DFT results

crystal  symmetry  case  method  remark  result
Sr3BiO6  R-3  -  OFR2  doubtful: the average over energy may be far from the value at the Fermi level itself, and can even change the other way  density of electronic states g(E) within roughly 0.2 eV on either side of the Fermi level 1.221 states/eV per atom
Co2InAg3Ru4  Amm2  -  r2SCAN+rVV10  -  density of electronic states g(E) within roughly 0.2 eV on either side of the Fermi level 0.656 states/eV per atom; spin polarization ratio near the Fermi energy -14.83 %; maximum local spin moment 2.154 Bohr magnetons
tetragonal hafnium chromium nitride HfCrN  P4/nmm, tetragonal  -1% uniaxial strain along [001]  DFT (PBEsol)  -  density of electronic states g(E) within roughly 0.2 eV on either side of the Fermi level 0.543 states/eV per atom; strain energy 1.655 meV/atom; applied uniaxial stress (σ > 0 for tension) -4.303 GPa
InNbS3  P21/m  -  r2SCAN+D3(BJ)  -  density of electronic states g(E) within roughly 0.2 eV on either side of the Fermi level 0.200 states/eV per atom
hexagonal Ta3Co2Cu3 intermetallic  P-62m, hexagonal  -  BLYP  -  density of electronic states g(E) within roughly 0.2 eV on either side of the Fermi level 0.671 states/eV per atom
tetragonal CaPt2ZnGa intermetallic  P4/nmm, tetragonal  -  HSE06 hybrid DFT  -  density of electronic states g(E) within roughly 0.2 eV on either side of the Fermi level 0.296 states/eV per atom
C40 TiSi2  P6222  at 3 GPa  HSE06 hybrid DFT  -  density of electronic states g(E) within roughly 0.2 eV on either side of the Fermi level 0.302 states/eV per atom
cubic niobium nickel telluride NbNi3Te4  P-43m, cubic  -  LDA+SOC  -  density of electronic states g(E) within roughly 0.2 eV on either side of the Fermi level 1.079 states/eV per atom
hexagonal URhGa intermetallic  P-62m, hexagonal  -  LDA+SOC  -  density of electronic states g(E) within roughly 0.2 eV on either side of the Fermi level 1.815 states/eV per atom; maximum local spin moment 1.137 Bohr magnetons; magnitude of the largest atomic orbital magnetic moment 1.453 Bohr magnetons
CoNi3GeSi3  Pm  -  r2SCAN meta-GGA  -  density of electronic states g(E) within roughly 0.2 eV on either side of the Fermi level 0.261 states/eV per atom
Zr2TaVGe2  Immm  -  r2SCAN meta-GGA  -  density of electronic states g(E) within roughly 0.2 eV on either side of the Fermi level 0.456 states/eV per atom; isotropic shear modulus μ (Hill approximation) 83.76 GPa; VRH Young's modulus 213.6 GPa; νH 0.275; polycrystalline longitudinal sound velocity 5.552 km s⁻¹; S-wave velocity of the polycrystalline material 3.092 km s⁻¹
V3Ru2  P4/mmm  -1% biaxial strain in the (110) plane  MVS  -  density of electronic states g(E) within roughly 0.2 eV on either side of the Fermi level 1.072 states/eV per atom
monoclinic bismuth telluride  C2/m, monoclinic  -  rev-vdW-DF2  -  density of electronic states g(E) within roughly 0.2 eV on either side of the Fermi level 0.070 states/eV per atom
tetragonal CaAg6Sn2 intermetallic  P4/mmm, tetragonal  -  r2SCAN meta-GGA  -  density of electronic states g(E) within roughly 0.2 eV on either side of the Fermi level 0.240 states/eV per atom
tetragonal calcium zinc bismuth antimonide CaZnBiSb  I4/mmm, tetragonal  -1% biaxial strain in the (100) plane  r2SCAN meta-GGA  -  density of electronic states g(E) within roughly 0.2 eV on either side of the Fermi level 0.133 states/eV per atom; strain energy 1.212 meV/atom; mean in-plane normal stress in the tension-positive convention -0.703 GPa
tetragonal Ag8Al intermetallic  I4/mmm, tetragonal  on the lattice of Ag8Pb  SOGGA11  doubtful  density of electronic states g(E) within roughly 0.2 eV on either side of the Fermi level 0.349 states/eV per atom
monoclinic magnesium cadmium copper oxide MgCd2Cu2O5  Cm, monoclinic  -  DFT-LDA  not the ground state  density of electronic states g(E) within roughly 0.2 eV on either side of the Fermi level 0.502 states/eV per atom; spin polarization ratio near the Fermi energy -22.57 %; maximum local spin moment 0.331 Bohr magnetons
orthorhombic cobalt germanide Co5Ge3  Cmmm, orthorhombic  +2.4% biaxial strain in the (010) plane  GAM  -  density of electronic states g(E) within roughly 0.2 eV on either side of the Fermi level 0.947 states/eV per atom; spin polarization ratio near the Fermi energy -42.47 %; maximum local spin moment 1.246 Bohr magnetons
V3Cr3Sb2  R32  at 5 GPa  DFT (PBEsol)  -  density of electronic states g(E) within roughly 0.2 eV on either side of the Fermi level 0.763 states/eV per atom
orthorhombic platinum boride Pt2B  Pnnm, orthorhombic  at 4 GPa  WC  -  density of electronic states g(E) within roughly 0.2 eV on either side of the Fermi level 0.251 states/eV per atom
rhombohedral lanthanum iron telluride La2FeTe  R-3m, rhombohedral  -  DFT-LDA  -  density of electronic states g(E) within roughly 0.2 eV on either side of the Fermi level 1.793 states/eV per atom; mean Fermi velocity ⟨vF⟩ 1.787 10⁵ m/s; spin polarization ratio near the Fermi energy -59.13 %; maximum local spin moment 1.824 Bohr magnetons
rhombohedral ordered LaP0.8Sb0.2  R-3m, rhombohedral  -  DFT (PBEsol)  -  density of electronic states g(E) within roughly 0.2 eV on either side of the Fermi level 0.222 states/eV per atom
orthorhombic Mo2RhPt intermetallic  Cmmm, orthorhombic  +6.75% shear strain between [100] and [010]  DFT-LDA  -  density of electronic states g(E) within roughly 0.2 eV on either side of the Fermi level 0.744 states/eV per atom; mean Fermi velocity ⟨vF⟩ 4.618 10⁵ m/s; strain energy 43.69 meV/atom; shear stress τ 14.38 GPa
A15 V3Ge  Pm-3n  +1% uniaxial strain along [110]  HSE06 hybrid DFT  doubtful: the cells may differ in a second way, such as a distortion that only some of them made, so their differences needn't come from the stated change  density of electronic states g(E) within roughly 0.2 eV on either side of the Fermi level 0.819 states/eV per atom; strain energy -0.959 meV/atom; applied uniaxial stress (σ > 0 for tension) 1.538 GPa